First-principles data

compound	space group	case	method	remark	result
Sc3CoPd2Ag3Zn3	Imm2	-	PBEsol+DMFT	-	largest paramagnetic-state d-shell local moment at long times 0.751 Bohr magnetons; largest unscreened (instantaneous) d-shell local moment 1.542 Bohr magnetons; quasi-particle mass in units of the bare band mass 1.474
Pt2Mo-type VNi2	Immm, #71	-	PBEsol+DMFT	-	largest paramagnetic-state d-shell local moment at long times 0.232 Bohr magnetons; largest unscreened (instantaneous) d-shell local moment 1.900 Bohr magnetons; quasi-particle mass in units of the bare band mass 1.397
Ni	Pm-3n	-	PBEsol+DMFT	-	largest paramagnetic-state d-shell local moment at long times 0.386 Bohr magnetons; largest unscreened (instantaneous) d-shell local moment 1.040 Bohr magnetons; quasi-particle mass in units of the bare band mass 2.524
SrNbNO2	I4cm, #108	-	PBEsol+DMFT	-	largest paramagnetic-state d-shell local moment at long times 0.000 Bohr magnetons; largest unscreened (instantaneous) d-shell local moment 1.455 Bohr magnetons
BaCu2O3	Cmmm	-	PBEsol+DMFT	-	largest paramagnetic-state d-shell local moment at long times 0.788 Bohr magnetons; largest unscreened (instantaneous) d-shell local moment 0.920 Bohr magnetons
Sc2Ni2Si	Immm, #71	-2.25% (001) biaxial strain	PBEsol+DMFT	-	largest paramagnetic-state d-shell local moment at long times 0.038 Bohr magnetons; largest unscreened (instantaneous) d-shell local moment 0.990 Bohr magnetons; quasi-particle mass in units of the bare band mass 1.056
Cr6PdPtN2	Fm-3m, #225	-	PBEsol+DMFT	-	largest paramagnetic-state d-shell local moment at long times 1.031 Bohr magnetons; largest unscreened (instantaneous) d-shell local moment 2.307 Bohr magnetons; quasi-particle mass in units of the bare band mass 2.109
FeCoNi3	Cm, #8	-	PBEsol+DMFT	-	largest paramagnetic-state d-shell local moment at long times 1.960 Bohr magnetons; largest unscreened (instantaneous) d-shell local moment 2.458 Bohr magnetons
Mg3CuS3Se	Cm, #8	-	PBEsol+DMFT	-	largest paramagnetic-state d-shell local moment at long times 0.085 Bohr magnetons; largest unscreened (instantaneous) d-shell local moment 0.523 Bohr magnetons; quasi-particle mass in units of the bare band mass 1.065
ilmenite lithium niobate	-	-0.5% (0001) biaxial strain	PBEsol+DMFT	-	largest paramagnetic-state d-shell local moment at long times 0.037 Bohr magnetons; largest unscreened (instantaneous) d-shell local moment 1.367 Bohr magnetons
ZnFeSb	P4/nmm	on the lattice of CuFeSb	PBEsol+DMFT	-	largest paramagnetic-state d-shell local moment at long times 1.557 Bohr magnetons; largest unscreened (instantaneous) d-shell local moment 2.163 Bohr magnetons; quasi-particle mass in units of the bare band mass 3.137
Ti3S3Se2Te	R3, #146	keeping the Hf3S3Se2Te lattice	PBEsol+DMFT	-	largest paramagnetic-state d-shell local moment at long times 0.035 Bohr magnetons; largest unscreened (instantaneous) d-shell local moment 1.442 Bohr magnetons
TiB	Pnma	-	PBEsol+DMFT	-	largest paramagnetic-state d-shell local moment at long times 0.097 Bohr magnetons; largest unscreened (instantaneous) d-shell local moment 1.576 Bohr magnetons; quasi-particle mass in units of the bare band mass 1.148
FeGa2Te4	P-42m, #111	-	PBEsol+DMFT	not the ground state	largest paramagnetic-state d-shell local moment at long times 3.823 Bohr magnetons; largest unscreened (instantaneous) d-shell local moment 3.864 Bohr magnetons
TiW2C2	Immm, #71	-	PBEsol+DMFT	-	largest paramagnetic-state d-shell local moment at long times 0.078 Bohr magnetons; largest unscreened (instantaneous) d-shell local moment 1.541 Bohr magnetons; quasi-particle mass in units of the bare band mass 1.035
Ni2AgCuIn2	P3m1	-3% biaxial strain in the (11-20) plane	PBEsol+DMFT	-	largest paramagnetic-state d-shell local moment at long times 0.075 Bohr magnetons; largest unscreened (instantaneous) d-shell local moment 0.943 Bohr magnetons; quasi-particle mass in units of the bare band mass 1.263
Ti2FeIr2CuGa2	P-4m2, #115	-	PBEsol+DMFT	-	largest paramagnetic-state d-shell local moment at long times 0.678 Bohr magnetons; largest unscreened (instantaneous) d-shell local moment 1.818 Bohr magnetons; quasi-particle mass in units of the bare band mass 1.519
Fe4AsP	Imma, #74	-	PBEsol+DMFT	not the ground state	largest paramagnetic-state d-shell local moment at long times 1.186 Bohr magnetons; largest unscreened (instantaneous) d-shell local moment 2.044 Bohr magnetons; quasi-particle mass in units of the bare band mass 2.320
RuAl2	Pnma, #62	-	PBEsol+DMFT	-	largest paramagnetic-state d-shell local moment at long times 0.084 Bohr magnetons; largest unscreened (instantaneous) d-shell local moment 1.390 Bohr magnetons; quasi-particle mass in units of the bare band mass 1.102
ZrTaNb2N4	P3m1, #156	-	PBEsol+DMFT	-	largest paramagnetic-state d-shell local moment at long times 0.031 Bohr magnetons; largest unscreened (instantaneous) d-shell local moment 1.569 Bohr magnetons; quasi-particle mass in units of the bare band mass 1.029
MnRuCoAl	F-43m, #216	-	PBEsol+DMFT	-	largest paramagnetic-state d-shell local moment at long times 2.989 Bohr magnetons; largest unscreened (instantaneous) d-shell local moment 3.280 Bohr magnetons
Mg2CoPtSb2	P-4m2	-	PBEsol+DMFT	-	largest paramagnetic-state d-shell local moment at long times 0.357 Bohr magnetons; largest unscreened (instantaneous) d-shell local moment 1.371 Bohr magnetons; quasi-particle mass in units of the bare band mass 1.409
half-Heusler ZrRhBi	-	-2% (001) biaxial strain	PBEsol+DMFT	-	largest paramagnetic-state d-shell local moment at long times 0.003 Bohr magnetons; largest unscreened (instantaneous) d-shell local moment 1.159 Bohr magnetons
Mn2CoZn	P4mm, #99	-1.5% (100) biaxial strain	PBEsol+DMFT	-	largest paramagnetic-state d-shell local moment at long times 3.458 Bohr magnetons; largest unscreened (instantaneous) d-shell local moment 3.613 Bohr magnetons
CrPt2Ni2	C2/m, #12	keeping the WPt2Ni2 lattice	PBEsol+DMFT	-	largest paramagnetic-state d-shell local moment at long times 3.313 Bohr magnetons; largest unscreened (instantaneous) d-shell local moment 3.616 Bohr magnetons
NiLi7	Fm-3m	-	PBEsol+DMFT	-	largest paramagnetic-state d-shell local moment at long times 0.188 Bohr magnetons; largest unscreened (instantaneous) d-shell local moment 0.945 Bohr magnetons; quasi-particle mass in units of the bare band mass 1.268
AgMnInTe3	P1, #1	-	PBEsol+DMFT	-	largest paramagnetic-state d-shell local moment at long times 4.751 Bohr magnetons; largest unscreened (instantaneous) d-shell local moment 4.778 Bohr magnetons
Mn3N	P-6m2, #187	-	PBEsol+DMFT	-	largest paramagnetic-state d-shell local moment at long times 0.297 Bohr magnetons; largest unscreened (instantaneous) d-shell local moment 2.111 Bohr magnetons; quasi-particle mass in units of the bare band mass 1.456
HfVWSi6	Fmm2, #42	-	PBEsol+DMFT	-	largest paramagnetic-state d-shell local moment at long times 0.067 Bohr magnetons; largest unscreened (instantaneous) d-shell local moment 1.843 Bohr magnetons; quasi-particle mass in units of the bare band mass 1.062
HfNbTi2C4	P2/m, #10	-	PBEsol+DMFT	-	largest paramagnetic-state d-shell local moment at long times 0.056 Bohr magnetons; largest unscreened (instantaneous) d-shell local moment 1.638 Bohr magnetons; quasi-particle mass in units of the bare band mass 1.045
NiInGe	F-43m, #216	-	PBEsol+DMFT	-	largest paramagnetic-state d-shell local moment at long times 0.008 Bohr magnetons; largest unscreened (instantaneous) d-shell local moment 0.958 Bohr magnetons; quasi-particle mass in units of the bare band mass 1.097
Co2HfSi2	I4/mmm	-3% biaxial strain in the (100) plane	PBEsol+DMFT	-	largest paramagnetic-state d-shell local moment at long times 0.126 Bohr magnetons; largest unscreened (instantaneous) d-shell local moment 1.334 Bohr magnetons; quasi-particle mass in units of the bare band mass 1.247